Simulation summary

GaLuO3 [P63cm, no. 185]
functional: r2SCAN meta-GGA
mean on site force constant (Lu): 264 N/m
mean on site force constant (Ga): 285 N/m
mean on site force constant (O): 209 N/m

delafossite LuAgO2 [R-3m]
functional: r2SCAN meta-GGA
mean on site force constant (Ag): 128 N/m
mean on site force constant (Lu): 232 N/m
mean on site force constant (O): 185 N/m

InNOZn [Pmc21, no. 26]
functional: r2SCAN meta-GGA
mean on site force constant (Zn): 146 N/m
mean on site force constant (In): 259 N/m
mean on site force constant (O): 152 N/m
mean on site force constant (N): 258 N/m

calcium nitride hydride [Fd-3m, no. 227]
functional: r2SCAN meta-GGA
mean on site force constant (Ca): 123 N/m
mean on site force constant (N): 132 N/m
mean on site force constant (H): 27 N/m

CdZr4(PO4)6 [R-3]
functional: r2SCAN meta-GGA
mean on site force constant (Cd): 96 N/m
mean on site force constant (Zr): 407 N/m
mean on site force constant (P): 1014 N/m
mean on site force constant (O): 351 N/m

BaCuS3Sc [Cmcm, no. 63]
functional: r2SCAN meta-GGA
mean on site force constant (Ba): 70 N/m
mean on site force constant (Cu): 74 N/m
mean on site force constant (Sc): 111 N/m
mean on site force constant (S): 113 N/m

Ba6SrZr(BO3)6 [R-3]
functional: r2SCAN meta-GGA
mean on site force constant (Ba): 103 N/m
mean on site force constant (Sr): 123 N/m
mean on site force constant (Zr): 381 N/m
mean on site force constant (B): 595 N/m
mean on site force constant (O): 283 N/m

AlCuSSe [I212121, no. 24]
functional: r2SCAN meta-GGA
mean on site force constant (Cu): 61 N/m
mean on site force constant (Al): 184 N/m
mean on site force constant (Se): 160 N/m
mean on site force constant (S): 165 N/m